{"formula": "triclinic USe₂I₂", "sg": "P-1", "xc": "DFT-HSE06", "calculated band gap [eV]": 2.16}
{"formula": "monoclinic LiMnNpS₄", "sg": "C2/c", "xc": "DFT-r2SCAN", "magnetisation [T]": 0.53}
{"formula": "triclinic Ba₅In₅O₁₂", "sg": "P-1", "xc": "DFT-r2SCAN", "states at the Fermi level [per eV per atom]": 0.077}
{"formula": "Y5AuIn4", "sg": "P4/mmm", "xc": "DFT-r2SCAN", "log moment slope with log volume": -0.55, "hydrostatic bulk modulus [GPa]": 65.6}